CsAg2GaF6 in No. 148 by r²SCAN -> field gradient Vzz (Cs) 5.41 ×10²¹ V/m², field gradient's asymmetry (Cs) 0.00, quadrupole coupling size (Cs) 0.449 MHz, highest NQR line (Cs) 0.096 MHz, field gradient Vzz (Ag) 4.07 ×10²¹ V/m², field gradient's asymmetry (Ag) 0.00
Ba3Ir4In4 in No. 217 by r²SCAN -> volume 25.9 Å³/atom
CaAuZn11 in No. 12 by r²SCAN -> states at the Fermi level 0.34 per eV per atom
BiAsS3 in Pnma by r2SCAN+rVV10 -> mean electron effective mass 0.29 m_e
AuZn2 in Pnma by r²SCAN -> states at Fermi level with spin-orbit coupling 0.25 per eV per atom
Mn3Pt7 in No. 12 by r²SCAN -> net magnetic moment 0.00 μB/atom
C13H17NO3SSe2 in No. 2 by r2SCAN+rVV10 -> field gradient Vzz (N) -10.4 ×10²¹ V/m², field gradient's asymmetry (N) 0.31, quadrupole coupling size (N) 5.14 MHz, highest NQR line (N) 4.26 MHz, field gradient Vzz (S) 3.34 ×10²¹ V/m², field gradient's asymmetry (S) 0.44
Ti2FeGa2 in No. 141 by r²SCAN -> site moments (Ti) -0.23 μB, site moments (Fe) 0.68 μB
V8CrMn2 in No. 12 by r²SCAN -> quadrupole coupling size (Mn) 16.8 MHz, highest NQR line (Mn) 4.84 MHz
Ni2PaTeO8 in No. 65 by r2SCAN+U -> mean Bader basin volume (Ni) 8.8 Å³, mean Bader basin volume (Pa) 15.6 Å³, mean Bader basin volume (Te) 8.5 Å³, mean Bader basin volume (O) 12.2 Å³
C16H16CdO10S in No. 5 by r2SCAN+rVV10 -> bulk over shear modulus 2.28, longitudinal sound speed 3.82 km/s, transverse sound speed 2.01 km/s, mean sound speed 2.25 km/s, Debye temperature 316 K, minimum lattice thermal conductivity 0.97 W/(m K)
CaAl2I8 in No. 12 by r2SCAN+rVV10 -> electrons per atom (filled shells, Al 3p) 1.8, electrons per atom (filled shells, I 5p) 5.3, band centre from the valence band top (filled shells, I 5p) -1.45 eV
YbRu2Si2 in No. 139 by r²SCAN -> interband ε2 (0.5 eV) 66, interband ε2 (0.75 eV) 42, interband ε2 (1 eV) 27, interband ε2 (1.25 eV) 19, interband ε2 (1.5 eV) 14, interband ε2 (2 eV) 14
CeYAl2O6 in No. 44 by HSE06 -> calculated band gap 3.50 eV
Ni4RhPt in No. 123 by r²SCAN -> plasma frequency 6.68 eV, rms Fermi velocity 4.20 ×10⁵ m/s, resistivity times mean free path 5.75 ×10⁻¹⁶ Ω m², lowest plasma frequency 5.87 eV, highest plasma frequency 7.05 eV, resistivity times mean free path along best axis 5.00 ×10⁻¹⁶ Ω m²
Bi2O2Se (bismuth oxyselenide) in No. 15 by r2SCAN + SOC -> valence spin splitting 0.00 meV, valence spin splitting coefficient α 0.00 eV Å, conduction spin splitting 0.00 meV, conduction spin splitting coefficient α 0.00 eV Å